We ran DFT (r2SCAN) on N on the O site near the a-SiO2/a-InGaZnO4 heterointerface (interface model 2) (a-InGaZnO4 side of interface 1, d = 1.5 Å) (remark: one site in one model; the glass itself may hold the carrier; the defect moves or rebonds away from this site; includes a wider rearrangement of the stack; a lower state of another sort isn't counted; an unsure charge correction; the same calculation in HSE06 missed its lab check) and found that its transition level above valence band of amorphous InGaZnO4 (+5/+4) is 0.71 eV.